compound  space group  theory  ρ_calc [g/cm³]  nearest-neighbor distance averaged over all atoms [Å]  cell length a [Å]  b lattice parameter [Å]  cell parameter along the c axis [Å]  β (conventional cell) [°]
K2SnSeTe  P2_1/m  r2SCAN meta-GGA  3.401  2.942  9.203  4.480  9.787  102.4